DFT results

When rhombohedral VZrCN in R3m is calculated with rVV10, the theoretical bandgap is 0.00 eV.

We ran PBEsol on orthorhombic BaSr3Co2Pd2N2 in Fmmm and found that its theoretical bandgap is 0.00 eV.

We ran DD-PBE0 on hexagonal ThTlInF6 in P-6 (+3% biaxial strain in the (0001) plane) and found that its theoretical bandgap is 4.45 eV.

We ran LDA on hexagonal Ta3RuV2N6 in P-6 and found that its theoretical bandgap is 0.00 eV.

We ran PBEsol on ScIr2In in Fm-3m and found that its theoretical bandgap is 0.00 eV.

When Mo2BC in Amm2 is calculated with HSE06, the theoretical bandgap is 0.00 eV. Experiment gives Mo2BC (Cmcm) a band gap of 0 eV (a metal, no gap).

We ran SOGGA on rhombohedral Ca3La2 in R-3m and found that its theoretical bandgap is 0.00 eV.

When RbAgSnCl6 in P312 is calculated with HSE06, the theoretical bandgap is 3.43 eV.

When Ag2Ga2SeSTe2 in C2 (+1% biaxial strain in the (001) plane) is calculated with GW (G0W0 from r²SCAN), the theoretical bandgap is 1.40 eV.

When rhombohedral GeSi6C in R3m (at 15 GPa) is calculated with PBEsol, the theoretical bandgap is 0.00 eV.

When tetragonal Au4Ag2ZnCd in I4/mmm (+3% uniaxial strain along [110]) is calculated with HSE06, the theoretical bandgap is 0.00 eV.

We ran rVV10 on monoclinic ScInS3 in P2_1/m (-0.75% uniaxial strain along [010]) and found that its theoretical bandgap is 1.46 eV.

When rhombohedral In3Ga4As7 in R3m is calculated with LDA, the theoretical bandgap is 0.00 eV.

We ran HISS on Ti6AgGa in P-6m2 and found that its theoretical bandgap is 0.00 eV.

When monoclinic Sb2Se2BrCl in Pm is calculated with r²SCAN+D3(BJ), the theoretical bandgap is 1.11 eV.

We ran r2SCAN on hexagonal Ru2Pt in P-62m (on the lattice of Ru2Ni) and found that its theoretical bandgap is 0.00 eV.

When tetragonal BaCu2O2 in I4_1/amd (+4.5% shear strain between [100] and [001]) is calculated with sX-LDA, the theoretical bandgap is 2.96 eV.

When SrAg3Ga in I4mm is calculated with r²SCAN-L, the theoretical bandgap is 0.00 eV.

We ran LDA on Y4O in Pm-3m (on the lattice of La4O) and found that its theoretical bandgap is 0.00 eV.

When rhombohedral ScAlPAs in R3m (+1% biaxial strain in the (11-20) plane) is calculated with B1WC, the theoretical bandgap is 1.60 eV.

We ran r²SCAN+D3(BJ) on rhombohedral CdHfO3 in R-3 (on the lattice of MgHfO3) and found that its theoretical bandgap is 4.16 eV.

When BaPb2O3 in C2/c is calculated with DD-RSH-CAM, the theoretical bandgap is 3.17 eV.

We ran PBEsol on orthorhombic ordered PbSi0.5Ge1.5 in Imm2 (on the lattice of Sn2SiGe3) and found that its theoretical bandgap is 0.00 eV.

We ran WC on D022 VNi3 in I4/mmm (-0.8% uniaxial strain along [001]) and found that its theoretical bandgap is 0.00 eV.

We ran LDA+U on YCuOSe in P4/nmm and found that its theoretical bandgap is 1.79 eV. In the lab, YCuOSe (P4/nmm) shows an optical gap of 2.58 eV (polycrystal, bulk sample).

When CSe2 in Cmce (at 4.5 GPa) is calculated with HISS, the theoretical bandgap is 2.04 eV.

When tetragonal SrNiZnAl2 in I4mm (on the lattice of SrPtZnAl2) is calculated with HSEsol, the theoretical bandgap is 0.00 eV.

We ran r²SCAN+D3(BJ)-ATM on cubic HfV2O7 in Pa-3 and found that its theoretical bandgap is 3.05 eV.

When Co4Mn3Fe in Im-3m is calculated with HSE06, the theoretical bandgap is 0.00 eV.

When rhombohedral SrPtZn2 in R-3m is calculated with r2SCAN, the theoretical bandgap is 0.00 eV.

We ran HSE06 on orthorhombic Zr3SeS in Cmcm and found that its theoretical bandgap is 0.00 eV.

When rhombohedral GaAlB3N5 in R3m (at 20 GPa) is calculated with mBJ, the theoretical bandgap is 3.39 eV.